DFT results

Formula & Symmetry & Case & Method & Remark & Result \\
\hline
AlN(10-10), with one OH on each top Al and one H on each top N, after replacing 1.1 OH per nm² by Cl & - & reaction OH(surface) + 1/2 Cl2(g) → Cl(surface) + 1/2 O2(g) + 1/2 H2(g), 0.93 nm² surface cell & HSE06//r²SCAN+rVV10 & not checked against measurements; the starting surface has a lower form & mean energy of reaction for building up this coverage from zero 1.46 eV \\
amorphous InGaZnO$_{4}$ generated with a cooling rate of 3 K/ps & - & O atom (neighbours Ga at 1.82 Å (which has 4 O), Zn at 1.92 Å (4 O), In at 2.10 Å (4 O); 2.59 Å from the defect) at an O vacancy holding one H (charge -1; as H on metal; the missing O was bonded to 2 In, 1 Ga and 1 Zn; nearest metals In at 1.3 Å, In at 2.1 Å, Ga at 2.3 Å, Zn at 2.7 Å and Ga at 3.4 Å) & HSE06 ΔSCF on r²SCAN geometries & not checked against measurements; a learned potential made the glass; metals trap two of the electrons, and in HSE06 such forms are almost never as stable as charge +1; without the cell's charged background, about 0.2 eV higher per unit of positive charge & O 1s core-level binding energy shift relative to the O average in the defect-free film -0.36 eV \\
gaseous tetraethoxotitanium (Ti(OEt)4) & - & O atom (bonded to C and Ti; one of 4 alike), molecule in vacuo & PBEsol ΔSCF on r²SCAN+rVV10 geometries & - & O 1s core ionization energy (vacuum-level reference, calibrated using one measured peak) 536.69 eV; O 1s binding energy shift relative to O bonded to 2 H in gas-phase H$_{2}$O -3.21 eV \\
clean GaAs(110) & - & reaction Zn(CH3)2(g) → ZnCH3* + CH3* (dissociative adsorption; ZnCH3 goes to the As atom and CH3 to the Ga atom) at two top atoms that surface each other across a trough (bare Ga and bare As), 1.35 nm² cell & r²SCAN+rVV10 & this method missed its lab check on barriers & ΔE‡ (from the adsorbed state) 0.04 eV; transition-state energy relative to the separated reactants -0.68 eV; reverse activation energy 0.25 eV; overall activation energy, largest rise from any state to a later one 0.04 eV \\
gas-phase dissociative electron attachment e⁻ + GeMe3(OAc) → GeMe3 + OAc⁻ & - & - & r²SCAN-D4//ωB97X-D3(BJ) & not checked against measurements & minimum energy thermochemically required for the reaction at 0 K 1.17 eV \\
gaseous TiF4(OMe2) & - & name: (dimethyl ether)tetrafluorotitanium & ωB97M-V without VV10//ωB97X-D3(BJ) & - & dipole moment 4.89 D \\
reaction CH3OH* → CH3* + OH* on Ru(0001) precovered with 1.9 (EtCp) per nm² & - & surface cell area 1.59 nm² & harmonic transition-state theory on r²SCAN+rVV10//rev-vdW-DF2 & the same calculation in rev-vdW-DF2 missed its lab check on clean surfaces' barriers; a structure isn't fully relaxed & lg(k$_{fwd}$/s⁻¹) at 200 °C 0.8; lg(k$_{fwd}$/s⁻¹) at 300 °C 3.0; lg(k$_{fwd}$/s⁻¹) at 400 °C 4.6; 300 °C reverse rate constant per site at unit coverages, log10(k/s⁻¹) -5.9; base-10 logarithm of the reaction probability per incident gas molecule at 300 °C, if not blocked by the layer -7.1 \\
gas-phase dissociative ionization e⁻ + iPr-fmd → (CH3)2CHNCH⁺ + NiPr + 2 e⁻ & - & parent molecule: the neutral radical of the N,N'-diisopropylformamidinato ligand & B2GP-PLYP-D3(BJ)//ωB97X-D3(BJ) & not checked against measurements & minimum energy thermochemically required for the reaction at 0 K 9.44 eV \\
dissociative ionization of gaseous ZnCl(OCH$_{2}$CF$_{3}$) into Zn(OCH$_{2}$CF$_{3}$) + Cl⁺ + 2 e⁻ by electron impact & - & - & ωB97M-V//ωB97X-D3(BJ) & not checked against measurements & minimum energy thermochemically required for the reaction at 0 K 17.46 eV \\
α-cristobalite SiO$_{2}$(101) surface with a single-silanol density of 4.9 nm⁻² & - & reaction O-SiPh(OMe)2* + H2O → O-Si(OH)(OMe)2* + C6H6 (co-reactant's ligand exchange; following O-H* + SiPh(OMe)3 → O-SiPh(OMe)2* + MeOH; the grafted Si is bonded to one O of the surface), 1.63 nm² surface cell & transition-state theory on RPBE//r²SCAN+rVV10 & r2SCAN+rVV10 missed its lab check on barriers & log rate (base 10, s⁻¹ per free site) with the gas at 1 Torr as the initial state, at 100 °C -24.9; log rate (base 10, s⁻¹ per free site) with the gas at 1 Torr as the initial state, at 200 °C -19.3; log rate (base 10, s⁻¹ per free site) with the gas at 1 Torr as the initial state, at 300 °C -15.7; log rate (base 10, s⁻¹ per free site) with the gas at 1 Torr as the initial state, at 400 °C -13.1 \\
surface reaction MoCl$_{5}$* + H* ⟶ MoCl$_{4}$* + HCl* on the Mo(321) slab & - & - & RPBE//rev-vdW-DF2 & this method puts whole depositions too far uphill & reaction energy with each species adsorbed separately 1.49 eV \\
Pd$_{5}$ZnP & P4/mmm & at the r2SCAN equilibrium geometry & HSE06 + Boltzmann transport with a constant mean free path & the same calculation in r2SCAN missed its lab check & ordinary Hall coefficient R$_{0}$ at 295 K in a weak field parallel to a (negative for electron-like carriers) 3.92 ×10⁻¹⁰ m³/C; weak-field ordinary Hall constant at 295 K for a c-axis field (positive if hole-like) -0.639 ×10⁻¹⁰ m³/C; orientationally averaged weak-field ordinary Hall coefficient at 295 K 2.40 ×10⁻¹⁰ m³/C \\
uncovered ($\bar{1}$11) face of HfO$_{2}$ in the monoclinic phase & - & one impact of a neutral 25 eV Ar atom, incident along the normal, aimed at a point 0.1 Å from the highest atom, which is O, on a line that passes 0.10 Å from O at the top and 1.82 Å from Hf 0.9 Å below the top, slab at 0 K, depths below the host's highest atom, negative above it & r²SCAN molecular dynamics & one trajectory, not a mean & change in potential energy ΔU at t = 1.2 fs -0.01 eV; change in potential energy ΔU at t = 7.1 fs 0.15 eV; change in potential energy ΔU at t = 13.1 fs 1.82 eV; change in potential energy ΔU at t = 19.7 fs 8.66 eV; change in potential energy ΔU at t = 21.3 fs 10.02 eV; change in potential energy ΔU at t = 35.2 fs 14.41 eV \\
the reaction Al(CH3)2ClF* → Al(CH3)2Cl* + F* on Al-terminated Al3Ta(110) & - & - & rev-vdW-DF2 & the barrier may be too low, as DFT didn't follow the whole path & d(Al–F) at the transition state for the bond being cleaved 2.78 Å; magnitude of the imaginary frequency at the transition state in the rigid-slab approximation 64 1/cm; net Bader charge on the adsorbate in the activated complex -1.18 e; ΔZPE‡ (forward) -0.02 eV \\
reaction Si$_{5}$H$_{12}$(g) + e⁻ → Si(SiH$_{3}$)$_{3}$⁻(g) + SiH$_{3}$(g) & - & - & r²SCAN-D4//ωB97X-D3(BJ) & not checked against measurements & minimum energy thermochemically required for the reaction at 0 K 0.53 eV \\
gas-phase ion-pair formation e⁻ + SnMe4 → SnMe3⁺ + CH3⁻ + e⁻ & - & - & B2GP-PLYP-D3(BJ)//ωB97X-D3(BJ) & not checked against measurements & minimum energy thermochemically required for the reaction at 0 K 9.27 eV \\
4H-silicon carbide & P6$_{3}$mc & molybdenum at the silicon position (Mo$_\text{Si}$), Si(k) site, total magnetization 2 μ_B (q = 0) and 3 μ_B (q = -1) & HSE & the spin is unsure; such values missed their lab check & ΔE$_{rel}$ at q = 0, initial geometry q = -1 0.29 eV; Huang–Rhys factor in charge state 0, starting from the geometry of charge state -1 3.8; 1D effective phonon energy ħΩ, charge 0, 0/-1 CCD 67 meV; ΔE$_{rel}$ at q = -1, initial geometry q = 0 0.26 eV; Huang–Rhys factor in charge state -1, starting from the geometry of charge state 0 3.5; 1D effective phonon energy ħΩ, charge -1, 0/-1 CCD 61 meV \\
amorphous multicomponent oxide with In, Ga and Zn cations in a mole ratio of 2:1:3 & - & Zn atom (bonded to 4 O at 1.95 to 2.02 Å), melt-quench model no. 1, without defects & LAK on r²SCAN geometries & such values missed their lab check; a learned potential made the glass & C_Q (e²qQ/h) of ⁶⁷Zn 19.0 MHz \\
aqueous half-reaction [SbOF(OH)4]²⁻ + 2 H⁺ + 2 e⁻ ⇌ [SbF(OH)4]²⁻ + H2O & - & - & DLPNO-CCSD(T)/CBS//B3LYP-D4 plus ωB97M-V/SMD solvation with no outer waters & the same calculation in ωB97M-V/SMD missed its lab check; the method's mean absolute error on like measurements is 0.29 V & E° vs SHE 0.23 V \\
Si(001)-(2×1):H surface & - & band of the Si-H stretch of SiH bonded to three Si (2 modes per cell) at the reacting site before the step BH3(g) + H* → BH2* + H2(g) (at a surface Si atom), cell area 2.4 nm² & GGA-PBEsol & - & ω$_{harm}$ (intensity-weighted mean) 2095 1/cm \\
TiN(111) with a full monolayer of O at the next-layer N lattice sites and 1/3 ML H bonded to O & - & reaction OH* + BuSH → SBu* + H2O (BuSH = butanethiol), 0.93 nm² supercell & RPBE//r²SCAN+rVV10 & r2SCAN+rVV10 missed its lab check on barriers & barrier height measured from the adsorbed state 2.94 eV; transition-state energy relative to the separated reactants 3.06 eV \\
β-silicon nitride & - & antimony at the nitrogen position (Sb$_\text{N}$), lowest-energy configuration for each charge state & r²SCAN & not checked against measurements & ε(-2/0) − E$_{v}$ 4.06 eV; pressure coefficient of the (0/-2) charge transition level with respect to the valence band edge -3 meV/GPa; ∂(E$_{CBM}$ − ε(0/-2))/∂P 17 meV/GPa \\
an isolated pair of neutral He and In atoms & - & lowest electronic state found, spin-unrestricted & scalar-relativistic r²SCAN & - & S² expectation value at an internuclear distance of 2.2 Å 0.76; S² expectation value at an internuclear distance of 2.4 Å 0.76; S² expectation value at an internuclear distance of 2.6 Å 0.76; S² expectation value at an internuclear distance of 2.8 Å 0.76 \\
bare W(110) slab & - & reaction [C2H5O]* + HfI4 → I* + [C2H5O]HfI3 at a full inhibitor layer of ethanol (bound by EtOH → C2H5O* + ½ H2; 6.7 per nm²), less one molecule per cell,, 1.48 nm² supercell & rev-vdW-DF2//r²SCAN+rVV10 & not checked against measurements; the reference layer relaxed to a lower form; the separated products may be too high & ΔE, separated reactants → separated products -1.02 eV \\
amorphous multicomponent oxide with In, Ga and Zn cations in a mole ratio of 3:1:1 & - & O atom (bonded to 2 Ga at 1.78 to 1.80 Å), melt-quench model no. 3, without defects & LAK on r²SCAN geometries & such values missed their lab check; a learned potential made the glass; the sign means little, as η is near 1 & ¹⁷O quadrupole coupling C_Q (eQV_zz/h) 4.83 MHz \\
the gas-phase reaction AlHBr2 → AlHBr + Br & - & - & ωB97M(2)//PBE0-D3(BJ) & not checked against measurements & ΔH$_{r}$(T = 298 K) 422.6 kJ mol⁻¹ \\
model native oxide of Mo: a-MoO$_{3}$, 4.1 OH nm⁻² & - & reaction OH* + AcOH → OAc* + H2O (AcOH = acetic acid), 10 Pa gas pressure, 1.46 nm² cell & transition-state theory on r²SCAN+rVV10 & this method missed its lab check on sticking probabilities; a lower path may exist; one patch of a glass that a learned potential made & log10 of the site-normalized net reaction rate in s⁻¹ at 150 °C, with competing channels neglected 3.0; log10 of the site-normalized net reaction rate in s⁻¹ at 250 °C, with competing channels neglected 3.0; log10 of the site-normalized net reaction rate in s⁻¹ at 350 °C, with competing channels neglected 2.7; log10 of the site-normalized net reaction rate in s⁻¹ at 450 °C, with competing channels neglected 2.3 \\
amorphous In-Ga mixed oxide with a molar In-to-Ga ratio of 1:2 & - & H atom (neighbours Ga at 1.67 Å (which has 4 O), Ga at 1.83 Å (5 O); nearest O at 2.29 and 2.42 Å; H at 2.23 Å) at an O vacancy holding two H (charge 0; as two H on metals; the missing O was bonded to 4 Ga; nearest metals Ga at 1.6 Å, Ga at 2.1 Å, Ga at 2.3 Å, Ga at 2.3 Å and Ga at 3.2 Å) & r²SCAN & such values missed their lab check, which had only other elements; a learned potential made the glass & C_Q(²H) 0.074 MHz; asymmetry parameter η of the electric field gradient tensor 0.08 \\
splitting of the silicon–hydrogen bond of Si(GeH$_{3}$)F$_{2}$–H (a cluster mimicking SiGe) by the OH⁻ anion in water & - & microsolvated by 3 extra waters, 1 mol/L etchant, associative route & DLPNO-CCSD(T)/CBS//B3LYP-D4 plus ωB97M-V/SMD solvation & this method missed its lab check; the change with temperature is unreliable; another path, with a much lower barrier, may be taken instead & log10 of the pseudo-first-order Eyring rate constant per bond in s⁻¹ at 80 °C and 1 mol/L etchant 0.9 \\
elementary step *Al(CH$_{3}$CH(CH$_{2}$)CH$_{3}$)2Cl → *Al(CH$_{3}$CH(CH$_{2}$)CH$_{3}$)Cl + *CH$_{3}$CH(CH$_{2}$)CH$_{3}$ over the Al–Rh-terminated RhAl (110) facet & - & - & r²SCAN+rVV10//rev-vdW-DF2 & the same calculation in rev-vdW-DF2 missed its lab check & energy of the activated complex relative to the reactant in the gas phase -1.87 eV \\
amorphous Al$_{2}$O$_{3}$ with 7.2×10¹⁴ OH/cm² & - & reaction [C4H10O3Si]H* + MoO2Cl2 → [C4H10O3Si]MoO2Cl* + HCl at a full inhibitor layer of butyltrihydroxysilane (bound by Si(nBu)(OH)3 + OH* → SiC4H11O3* + H2O; 3.6 per nm²), 1.11 nm² supercell & ωB97M-V//r²SCAN+rVV10 & not checked against measurements; one patch of a glass that a learned potential made; the slab has a lower form & ΔE, separated reactants → separated products -0.40 eV \\
amorphous multicomponent oxide with In, Ga and Zn cations in a mole ratio of 1:3:2 & - & O atom (bonded to 2 Ga and 1 Zn; 2.78 Å from the defect) at an O vacancy holding one H (charge +1; as H on metal; the missing O was bonded to 2 Ga and 1 Zn; nearest metals Ga at 2.0 Å, Ga at 2.0 Å, Zn at 2.9 Å, Ga at 3.2 Å and Ga at 3.3 Å) & r²SCAN & not checked against measurements; a learned potential made the glass; without the cell's charged background, about 0.2 eV higher per unit of positive charge; with the core hole its sign may differ & O 1s XPS binding energy shift (initial-state approximation) referenced to the mean of all O sites in the defect-free film 0.22 eV; initial-state ΔBE(O 1s) vs. the same atom without the defect 0.16 eV \\